First-principles data

1. TiMg<sub>2</sub>GeO<sub>6</sub> in R3, rhombohedral: r²SCAN lattice parameter along the a axis 5.009 Å, unit cell dimension c 13.75 Å, theoretical density 4.418 g/cm^3, ⟨d<sub>NN</sub>⟩ 1.903 Å, shortest center-to-vertex distance in the Ti coordination polyhedron 1.891 Å, maximum distance from Ti to its first-shell neighbors 2.065 Å
2. Na2TiMoO6 in R3, +3% biaxial strain in the (0001) plane: GGA-PBEsol cell volume per atom 12 Å3/atom